the gas-phase reaction Sc(NCO)3 → Sc(NCO)2 + NCO was studied in r2SCAN-D4//PBE0-D3(BJ) (remark: not checked against measurements), where its ΔH_diss(298 K) of the bond equals 500.9 kJ mol⁻¹.

A Zn atom (bonded to 4 O; 3.74 Å from the defect) at interstitial H (charge -1; as a hydroxyl; nearest metals Ga at 2.2 Å, Ga at 2.3 Å, Ga at 2.6 Å, Zn at 2.7 Å and Ga at 2.8 Å) in a-InGaZnO4 cooled at a rate of 270 × 10¹² K/s was studied in LAK on r2SCAN geometries (remark: such values missed their lab check; a learned potential made the glass; metals trap two of the electrons, and in HSE06 such forms are almost never as stable as charge +1; includes a lasting rearrangement of the glass), where its ⁶⁷Zn C_Q equals 13.3 MHz.

Within RPBE//rev-vdW-DF2, decomposition of adsorbed CH3C(C)NCCH to adsorbed CH3C(C)NC and adsorbed CH on Co/Si-terminated CoSi(100) is found to have an Ea from the adsorbed reactant of 1.41 eV.

Within r2SCAN+rVV10, an uncharged 180° domain wall in an SnS-type monolayer of GeS (started between two rows, two walls per 10 cells) (remark: not checked against measurements; the wall may be at a saddle, and functionals differ widely) is found to have a domain wall formation energy (< 0 when stripe domains are lower in energy) of 175.36 meV/Å, a wall width (from the steepest gradient between rows) of 2.1 Å and a maximum polar displacement between domain walls normalized to the single-domain value of 1.04.

A Hf atom (bonded to 6 O at 1.99 to 2.25 Å; 2.4 Å from the defect's centre; 0.5 Å into the amorphous HfO2 from the interface) at an O vacancy (charge 0; 1.6 Å into the amorphous In3GaZn2O8 from the interface) in a stack of a-HfO2-coated a-In3GaZn2O8 was studied in PBEsol ΔSCF on HSE06 geometries (remark: atoms' shifts narrowly missed their lab check; one small model of the interface; the frozen core made Hf's shifts 21% too large in test molecules), where its Hf 4f binding energy shift with respect to the same atom without the defect equals -0.14 eV, its initial-state term of ΔEB(Hf 4f) relative to the same atom in the defect-free model equals 0.13 eV and its ΔEB^final(Hf 4f), screening term only, vs. the same atom without the defect equals -0.27 eV.

The Nb_{Si} defect in zinc-blende Ge0.5Si0.5 was studied in DD-RSH-CAM, where its 0–0 transition energy for hole capture starting from charge state -1 equals 0.51 eV.

A C atom (bonded to 2 H and 2 C; one of 2 alike) of intact adsorbed BuSH on bare TiN (100) substrate (at a coverage of 0.86/nm²) was studied in r2SCAN+rVV10, where its length of the C–H bond equals 1.10 Å, its C–C bond length equals 1.52 Å and its perpendicular height above the outermost heavy atom of the adsorbate-free substrate equals 3.4 Å.

the gas-phase dissociative electron attachment e⁻ + C4F10 → n-C4F9⁻ + F (parent molecule: decafluorobutane) was studied in B2GP-PLYP-D3(BJ)//ωB97X-D3(BJ) (remark: not checked against measurements), where its thermodynamic threshold energy at 0 K equals 3.16 eV.

A surface F atom (bonded to Al, and to Al of the adsorbate; 0.6 Å below the adsorbate-free surface's top heavy atom; one of 2 alike) beside reacted AlMe3 (split into C2H6Al (on F) and CH3 (on Al)) on amorphous Al2O3 with 7.2 F atoms/nm² (at a coverage of 0.90/nm²) was studied in PBEsol ΔSCF on r2SCAN+rVV10 geometries (remark: its lab check passed, but had no case like this; one small patch, and a learned potential made the glass; the surface is metastable, as it has a lower form; other products may be lower), where its F 1s binding energy (referenced to the vacuum level of the adsorbate-free surface, calibrated to one measured line) equals 693.52 eV.

wz-Al0.75Sc0.25N with a cation-site Y concentration of 16.7% ((0001) growth plane, +2% biaxial strain, one quasi-random Al28Sc12Y8N48 simulation cell, free of domain walls) was studied in DFT-LDA (remark: not checked against measurements), where its elastic stiffness constant C11 equals 256 GPa, its elastic stiffness constant C12 equals 145 GPa, its elastic stiffness constant C13 equals 132 GPa, its elastic stiffness constant C33 equals 149 GPa and its elastic stiffness constant C44 equals 106 GPa.

Within r²SCAN, the Al_{Si}–In_{Si} complex in Si (most favourable atomic arrangement for each defect charge) is found to have a V_rel (q = 0) of 17.0 Å^3, a formation energy sensitivity to equibiaxial tensile strain in the (001) plane for the defect with charge 0, ∂E_form/∂ε of -130 meV/%, a lowest slope of formation energy vs. tensile strain among defect orientations, uniaxial stress along [110], charge 0 of -113 meV/% and a highest slope of formation energy vs. tensile strain among defect orientations, uniaxial stress along [110], charge 0 of -9 meV/%.

CH3CH2CH(ads) → CH3CH2C(ads) + H(ads) on the Pt(111) surface was studied in harmonic transition-state theory on optB88-vdW//rev-vdW-DF2 (remark: the same calculation in rev-vdW-DF2 missed its lab check on barriers; the saddle has no imaginary mode on a rigid slab; the saddle is mainly another motion than the bond's breaking), where its log10 of the rate constant of the forward reaction in s⁻¹ at 200 °C equals 10.3, its log10 of the rate constant of the forward reaction in s⁻¹ at 300 °C equals 10.7, its log10 of the rate constant of the forward reaction in s⁻¹ at 400 °C equals 11.0 and its log10 of the reverse reaction rate per site in s⁻¹ at unit coverages and 300 °C equals 3.4.

perovskite KTaO3 (stress-free, space group Pm-3m, pseudocubic axes a ≤ b ≤ c) was studied in GGA-PBEsol (remark: the same calculation in r2SCAN+rVV10 missed its lab check; the soft mode is very sensitive to the pseudopotentials), where its frequency of the soft mode polarized along a equals 74 1/cm, its b-axis soft-mode frequency equals 72 1/cm, its soft phonon frequency for polarization along c equals 72 1/cm, its relative contribution of the soft mode to the lattice dielectric constant along a equals 0.97, its soft-mode share of the b-axis lattice permittivity equals 0.97 and its soft-mode share of the c-axis lattice permittivity equals 0.97.

the reactant complex of the gas-phase ligand exchange Ta((CH3)3CN)(N(CH3)2)3 + AlH3 → TaH((CH3)3CN)(N(CH3)2)2 + AlH2(N(CH3)2) (singlet) was studied in ωB97M-V//ωB97X-D3(BJ) (remark: not checked against measurements), where its H − H(separated reactants) at 298 K equals -169.2 kJ mol⁻¹.

one N atom replacing one O atom in amorphous In-Ga oxide (In:Ga atomic ratio 1:2) (averaged over 3 sites with the defect anion coordinated by 1 In and 3 Ga, EF at the CBM, referenced to ½N2 and ½O2) was studied in HSE (remark: a learned potential made the glass; not checked against measurements, and a related check on crystals missed), where its E_f (q = -1) equals 3.49 eV.

Within PBEsol ΔSCF on r2SCAN+rVV10 geometries, a Hf atom (in Cl3Hf; bonded to 3 Cl, and to 2 O of the surface) of the adsorbed product of the step HfCl4 → HfCl3* + Cl* on C-type (bixbyite) In2O3(111) without adsorbates (at a coverage of 0.56/nm²) (remark: its lab check passed, but had no case like this; its calibration, in a metal, may not carry over; the product may have lower forms; less sure for a transition metal in a compound) is found to have a Hf 4f7/2 binding energy (referenced to the vacuum level of the adsorbate-free surface, calibrated to one measured line) of 21.29 eV.

the gas-phase ion-pair formation e⁻ + n-C3F7OCF=CF2 → CF2CFOCF2CF2⁺ (rearranged) + CF3⁻ + e⁻ (parent molecule: perfluoro(propyl vinyl ether)) was studied in B2GP-PLYP-D3(BJ)//ωB97X-D3(BJ) (remark: not checked against measurements), where its thermodynamic threshold energy at 0 K equals 10.33 eV.

Within unimolecular rate theory on ωB97M-V//PBE0-D3(BJ), gaseous BH2I (p = 10 Pa, p(N2) = 100 Pa) (remark: this method missed its lab check on main-group rates) is found to have a log10 of an upper bound on the total one-step unimolecular decomposition rate in s⁻¹ at 100 °C of -37.6, a log10 of an upper bound on the total one-step unimolecular decomposition rate in s⁻¹ at 200 °C of -27.3, a log10 of an upper bound on the total one-step unimolecular decomposition rate in s⁻¹ at 300 °C of -20.6 and a log10 of an upper bound on the total one-step unimolecular decomposition rate in s⁻¹ at 400 °C of -15.9.

Within scalar-relativistic r2SCAN, a two-atom system of uncharged Al and Mo in free space (for the lowest-energy unrestricted determinant found) is found to have a net number of unpaired electrons at 2 Å of 5.

Within r2SCAN+rVV10, a PbTiO3(001) thin-film capacitor (polar tetragonal P4mm phase) with TiN(001) electrodes at zero bias (short circuit) (16 cation planes thick, ending in TiO2 below and PbO above, rock-salt TiN strained to fit the film, abrupt single-domain model, polarized away from the top interface, planes counted from the interface that the polarization points away from) (remark: not checked against measurements; the electrode is strained by up to 8.1%) is found to have an average Bader charge of the cations in cation plane 13 of 1.42 e, an average Bader charge of the cations in cation plane 14 of 2.26 e, an average Bader charge of the cations in cation plane 15 of 1.44 e and an average Bader charge of the cations in cation plane 16 of 1.96 e.

(Y,Ge):ZrO2, tetragonal P42/nmc, 12.5% Y plus 6.25% Ge cation-site substitution with compensating vacancies on 3.12% of O sites (0 GPa, Zr26Y4Ge2O62 quasirandom supercell, single configuration) was studied in r²SCAN (remark: the same calculation in r2SCAN+rVV10 missed its lab check; the tetragonal cell is distorted, and is tetragonal only on average), where its direction-averaged clamped-strain static permittivity equals 34.4, its lowest principal low-frequency permittivity at constant strain, electronic plus ionic equals 28.5, its intermediate principal low-frequency dielectric constant at constant strain, ionic plus electronic equals 36.3 and its largest principal static dielectric constant at fixed strain equals 38.2.

one N atom replacing one O atom in amorphous In-Zn oxide (In:Zn atomic ratio 1:5) (O site, first-shell Zn at 1.96, 1.99, 2.01 and 2.09 Å in the undefected cell) was studied in HSE06 (relaxed in HSE06) (remark: a learned potential made the glass; not checked against measurements, and a related check on crystals missed; one site in one model), where its effective Hubbard correlation energy U of the defect equals -0.32 eV.

the reaction W(OH)* + H* → W* + H2O* on Si-terminated tetragonal WSi2(112) was studied in harmonic transition-state theory on r2SCAN+rVV10//rev-vdW-DF2 (remark: the same calculation in rev-vdW-DF2 missed its lab check on barriers; the saddle is only one stage's, and another may be higher; DFT didn't follow the whole path), where its log10 of the site-normalized forward rate constant in s⁻¹ at unit coverages, 200 °C equals -14.6, its log10 of the site-normalized forward rate constant in s⁻¹ at unit coverages, 300 °C equals -9.9, its log10 of the site-normalized forward rate constant in s⁻¹ at unit coverages, 400 °C equals -6.5 and its log10 of the reverse reaction rate per site in s⁻¹ at unit coverages and 300 °C equals 10.7.

Within spin-polarized r2SCAN+rVV10 on geometries relaxed without spin, a short-circuited TiN(111)/Hf0.5Zr0.5O2(001)/TiN(111) capacitor with a polar Pca2_1 film and Ti-terminated electrodes (8 cation planes across the film, ordered alloy, misfit taken up by straining the rock-salt TiN, abrupt single-domain approximation, P measured from cubic fluorite, 1/2 F inserted per terminal cation at the top interface, downward polarization) (remark: not checked against measurements; the reference film became distorted at an interface; includes any change in the interface's reconstruction) is found to have an energy change from the stoichiometric interface (relative to F2 at 0 K, uncorrected) of -4.83 eV per F added.